{"compound": "tetragonal La2Pd3Ga4Sn", "space_group": "P-4m2, #115", "system": "neutral La antisite on the Ga site (La(Ga)) (site 3 of 3), 30-atom supercell, referenced to the pure elements", "method": "HSE06", "remark": "doubtful: it includes the strain energy of another functional's geometry", "ΔE_f [eV]": 1.68}
{"compound": "nevskite (bismuth monoselenide)", "system": "Ag-for-Bi substitution (Ag(Bi)) (site 2 of 3), 1 out of 18", "method": "r²SCAN+D3(BJ)", "unit cell dimension a [Å]": 4.158, "cell length c [Å]": 23.31, "average distance from the dopant site to its 6 nearest neighbors [Å]": 2.901, "relative variation of the volume per atom [%]": -2.923}
{"compound": "orthorhombic Sr3Al2SnGe", "space_group": "Imm2, #44", "method": "PBEsol", "K_0 [GPa]": 41}
{"compound": "NiSi2", "space_group": "Fm-3m", "system": "Pb substituting for Ni, 1 in 16", "method": "BEEF-vdW", "substitution energy E_sub [eV]": 5.88}
{"compound": "tetragonal CaCoPdGe2", "space_group": "I-4m2, #119", "system": "(100) surface plane, thickness t = 4.1 Å", "method": "PBEsol", "magnetization M [μB/atom]": 0.00}
{"compound": "orthorhombic TaMo2ReSe8", "space_group": "Pmm2, #25", "system": "neutral Mo monovacancy (V(Mo)) (site 1 of 2), 24-atom supercell, referenced to the pure elements", "method": "rVV10", "ΔE_f [eV]": 3.39}
{"compound": "orthorhombic Y3ScIn2N6", "space_group": "Pmmm, #47", "method": "r2SCAN", "calculated bandgap energy [eV]": 1.15}
{"compound": "α-cristobalite SiO2", "space_group": "P41212", "system": "Au substituting for Si, 25% Au", "method": "PBEsol", "total magnetic moment per cell [μ_B]": 1, "highest spin moment of any atom [μ_B]": 0.206}
{"compound": "Sc3PdAg3O8", "space_group": "C2/m", "system": "neutral Sc vacancy (site 1 of 2), 30-atom cell, from the pure elements", "method": "LDA", "remark": "doubtful: it includes the strain energy of another functional's geometry", "ΔE_f [eV]": 12.71}
{"compound": "monoclinic BiSb3S2Te4", "space_group": "Pm, #6", "system": "ultrathin sheet, 1L nanosheet", "method": "LDA", "calculated E_g (direct) [eV]": 1.065}
{"compound": "D019 Ti3Sn", "space_group": "P6_3/mmc, #194", "system": "Mn-for-Sn substitution (Mn(Sn)), dopant: Mn, 16.7%", "method": "r2SCAN", "remark": "doubtful: the cells may be in different spin or electronic states, so their differences needn't come from the stated change", "unit cell dimension a [Å]": 5.865, "cell length c [Å]": 4.789, "average distance from the dopant site to its 12 nearest neighbors [Å]": 2.883, "relative variation of the volume per atom [%]": 0.032}
{"compound": "laurionite-type BaHOCl", "system": "(010) surface plane, thickness t = 9.5 Å", "method": "HSE12", "electron affinity (EA) [eV]": 0.88}
{"compound": "chalcopyrite AgGaS2", "space_group": "I-42d", "system": "Cu substituting for Ag, 1 in 8", "method": "r2SCAN", "unit cell dimension a [Å]": 5.684, "cell length c [Å]": 10.46, "average distance from the dopant site to its 4 nearest neighbors [Å]": 2.369, "relative variation of the volume per atom [%]": -1.744}
{"compound": "Pd2In3", "space_group": "P-3m1", "method": "OFR2", "electronic DOS in a window of about ±0.4 eV centered on the Fermi energy [states/eV per atom]": 0.287}
{"compound": "triclinic Ga5Al2Sb7", "space_group": "P1, #1", "system": "Cd-for-Ga substitution (Cd(Ga)) (site 1 of 3), 1 out of 10", "method": "LDA", "remark": "doubtful: it includes the strain energy of another functional's geometry", "substitution energy E_sub [eV]": 0.66}
{"compound": "KMoPO5Cl", "space_group": "P4/nmm", "system": "(100) surface, 6.4 Å film", "method": "r2SCAN", "electron affinity (EA) [eV]": 3.57}
{"compound": "B4PAs2Sb", "space_group": "R3m", "method": "PBEsol", "aggregate shear-wave velocity V_S [km s⁻¹]": 4.821, "Debye temperature from elastic constants [K]": 653.6}
{"compound": "rhombohedral double perovskite Ba2BiTaO6", "system": "Na-for-Bi substitution (Na(Bi)), 1 out of 4", "method": "PBEsol", "unit cell dimension a [Å]": 5.982, "cell length c [Å]": 14.54, "average distance from the dopant site to its 6 nearest neighbors [Å]": 2.286, "relative variation of the volume per atom [%]": -3.263}
{"compound": "monoclinic In2Al3GaTe5Se", "space_group": "Cm, #8", "method": "MS-B86bl", "remark": "doubtful: it includes the strain energy of another functional's geometry", "energy relative to the composition-weighted average of In2Ga4Te5Se and In2Al4Te5Se in their Cm forms [meV atom⁻¹]": -7.825}
{"compound": "tetragonal Mo4Cr3", "space_group": "I4/mmm, #139", "system": "(100) surface plane, thickness t = 7.5 Å", "method": "HISS", "electron work function [eV]": 3.84}
{"compound": "monoclinic FrLi2AgS2", "space_group": "C2/m, #12", "method": "PET-MAD-S 1.6 (machine-learned potential)", "remark": "doubtful: the cell and its end members may not have kept one structure", "energy relative to the composition-weighted average of FrLi3S2 and FrAg3S2 in their P-3m1 forms [meV atom⁻¹]": -20.05}
{"compound": "orthorhombic In2SnTeO8", "space_group": "Cmmm, #65", "system": "(010) surface plane, thickness t = 3.5 Å", "method": "HSE06", "electron affinity (EA) [eV]": 5.05}
{"compound": "Pt2PdTe6", "space_group": "P-31m", "system": "(10-10) surface, 12.1 Å film", "method": "r²SCAN+SOC", "electronic DOS in a window of about ±0.2 eV centered on the Fermi energy [states/eV per atom]": 0.458}
{"compound": "tetragonal Ti2VO6", "space_group": "P4_2/mnm, #136", "system": "neutral interstitial H atom (H(i)), 36-atom supercell, referenced to the pure elements", "method": "LDA", "remark": "doubtful: it includes the strain energy of another functional's geometry", "ΔE_f [eV]": 0.71}